## KBaB5O9 [P21/c]
r2SCAN results
ΔEf: -2.7 eV/atom

## Ba3GeS5 [Pnma]
rVV10 results
ΔEf: -1.7 eV/atom